DFT results

Within PBEsol on r2SCAN geometries, In substituted at the Hf position in non-crystalline Hf$_{41}$Si$_{11}$N$_{48}$ (mean over sites) (remark: not checked against measurements; a learned potential made the glass; other atoms move most in some hops; some hops end in hardly any well; some hops differ from the host atom's; sites were chosen for an easy hop of the host's atom) is found to have an activation energy of the vacancy hop relative to Hf's own (barrier difference less binding) of -1.42 eV.